Compound, Space group, System, Theory, Remark, Calculated band gap [eV], observed
MnPdP, P4/nmm, "(100) surface, 9.1 Å film", HSE12s, -, 0.00, -
FeGeRuTi(110), "F-43m, #216", 10.4 Å thick layer, r²SCAN, -, 0.00, -
GaLa2Rh2, "Cmce, #64", -, GGA-PBEsol, -, 0.00, -
AuNb3(110), "P4/mmm, #123", 9.5 Å thick layer, HSE, -, 0.00, "bulk AuNb3 (A15, Pm-3n): band gap 0 eV (a metal, no gap)"
KTe4Y, "P4/nbm, #125", -, r²SCAN, -, 0.37, -
GeSiC, I41md, "(110) surface, 14.2 Å film", GGA-PBEsol, doubtful: the gap is so narrow that the bands may be crossed or inverted, 0.12, -
CaGeLaSn, "C2, #5", -, HSE, -, 0.00, -
Hf3P, I-4, -, GGA-PBEsol, -, 0.00, -